Simulation summary

crystal, symmetry, theory, result
Pt3AgTa, #8, r2SCAN, average distance between Ag and its 12 nearest neighbours 2.831 Å; average distance between Pt and its 12 nearest neighbours 2.824 Å
InAu3Ag2, #5, r2SCAN, average distance between Ag and its 12 nearest neighbours 2.946 Å; average distance between Au and its 12 nearest neighbours 2.945 Å
Ni4Cu2Ag, Amm2, r2SCAN, average distance between Ag and its 12 nearest neighbours 2.610 Å
Ir4Ag2Rh, Cmcm, r2SCAN, average distance between Ag and its 12 nearest neighbours 2.821 Å